crystal & system & theory & remark & distance from the attacked Si to the leaving N [Å] & distance from the attacked Si to the molecule's O [Å] & distance from the molecule's O to the transferred H [Å] & distance from the leaving N to the transferred H [Å] \\
\hline
non-crystalline SiCN hydrogenated to 39 at.% H (cell formula Si$_{36}$N$_{22}$C$_{28}$H$_{54}$) & reaction Si-N + CH3OH → Si-OCH3 + H-N of one molecule with one Si-N bond, at one 1.72 Å bond picked as typical, with the attacked Si bonded to 2 N and 2 C, and the leaving N to 3 Si at angles of 113° and 121° to the bond, in the product & r2SCAN+rVV10 & the glass is a bond-switching model; the attacked bond doesn't fully break & 1.92 & 1.77 & 2.25 & 1.03 \\
amorphous hydrogenated silicon nitride (SiN:H) with 20 atomic percent hydrogen (simulation cell Si$_{44}$N$_{62}$H$_{26}$) & reaction Si-N + CH3OH → Si-OCH3 + H-N of one molecule with one Si-N bond, at one 1.76 Å bond picked as typical, with the attacked Si bonded to 4 N, and the leaving N to 1 H and 2 Si at angles of 103° and 121° to the bond, in the product & r2SCAN+rVV10 & the glass is a bond-switching model; the attacked bond doesn't fully break & 1.91 & 1.78 & 2.09 & 1.02 \\
a-SiOCN containing 11 at.% H (Si$_{40}$O$_{40}$N$_{18}$C$_{10}$H$_{14}$ cell) & reaction Si-N + H2O → Si-OH + H-N of one molecule with one Si-N bond, at one 1.73 Å bond picked as typical, with the attacked Si bonded to 2 O, 1 N and 1 C, and the leaving N to 3 Si at angles of 116° and 118° to the bond, with the molecule beside it, before it reacts & r2SCAN+rVV10 & the glass is a bond-switching model & 1.73 & 3.93 & 0.97 & 4.20 \\